Computed values

| Formula | Space group | System | Theory | Remark | Result | measured |
|---|---|---|---|---|---|---|
| Zr$_3$Se | Cmcm, No. 63 | - | GFN1-xTB (tight binding) | - | calculated band gap 0.00 eV | - |
| CeAg3As2 | P-3m1, no. 164 | - | r2SCAN | - | net moment 0.16 μB per atom | - |
| NbMoSe$_4$ | P$\bar{3}$m1, No. 164 | - | HSE06+D3(BJ) | - | density of states within about 0.4 eV of the Fermi level 0.295 states/eV per atom | - |
| SnMo3S7Te | P3m1 | - | LDA | doubtful: so small a gap may close between the k-points | calculated band gap 0.02 eV | - |
| WPd$_6$Au$_2$ | C2/m, No. 12 | - | HSE12s | - | density of states within about 0.2 eV of the Fermi level 0.537 states/eV per atom | - |
| Sr$_3$CaAu$_6$Ag$_2$ | F222, No. 22 | - | LDA | - | density of states within about 0.4 eV of the Fermi level 0.342 states/eV per atom | - |
| Pd$_4$AuIn | C2/m, No. 12 | +1.6% biaxial strain in the (001) plane, other dimensions held | r2SCAN | - | mean distance to the nearest neighbour 2.854 Å; shortest distance from In to its first shell of neighbours 2.854 Å; longest distance from In to its first shell of neighbours 2.891 Å | - |
| Sr2MgH6 | P-3m1 | - | M06-SX | - | mean electron mass 0.40 electron masses | - |
| Mn$_5$Sn$_2$Si | Cmmm, No. 65 | - | HSE06 | doubtful: it includes the strain energy of another functional's geometry | energy of formation 0.59 eV per atom | - |
| Nb9Cu | Cmmm | - | PBEsol | - | calculated band gap 0.00 eV | - |
| Tl4CdHgS4 | P2/m | - | PBEsol | - | lowest optical phonon at the zone centre (negative if imaginary) 13.18 cm⁻¹; onset of strong absorption (10 per μm) 1.716 eV; reflectance at 589 nm 40.70 %; refractive index at 589 nm 4.294; extinction coefficient at 589 nm 0.968; refractive index at 193 nm 1.059 | - |
| Pd$_6$CoAl$_2$ | Fmmm, No. 69 | -2% biaxial strain in the (001) plane | PBEsol | - | volume 13.6 Å³ per atom | - |
| GaAl3P3As | P3m1 | - | GFN1-xTB (tight binding) | - | volume 21.7 Å³ per atom | - |
| Cu$_2$Te | Cmcm, No. 63 | - | HSE06+D3(BJ) | doubtful: it relaxed to a cell whose proportions differ from the given one's by over 8% | energy of formation 0.03 eV per atom | Cu2Te (phase not stated): formation enthalpy -10 kcal/mol, or -0.145 eV/atom (298 K) |
| ZrTi$_5$AlP$_2$ | Amm2, No. 38 | on the lattice of ZrTi5AlAs2 | r²SCAN+SOC | - | density of states within about 0.2 eV of the Fermi level 0.452 states/eV per atom | - |
| Pb$_3$CdS$_4$ | Pmm2, No. 25 | - | WC | doubtful: it includes the strain energy of another functional's geometry | energy of formation -0.51 eV per atom | - |